Calculations on the (001) surface plane of Ga5Zn2Ag4 (space group C2/m, no. 12) (6.3 Å film) with GGA-PBEsol yield a work function of 4.4 eV.

With r²SCAN, we obtain for the (10-11) surface plane of beta-Pu2O3 (8.5 Å film) (remark: doubtful) a work function of 2.3 eV.